| Compound | Case | Method | Outermost interlayer spacing change (+ expansion, − contraction) [%] |
|---|---|---|---|
| clean, atomically flat CrB-type ZrSi(001) surface | minimal surface repeat unit | DFT (r2SCAN) | -2.4 |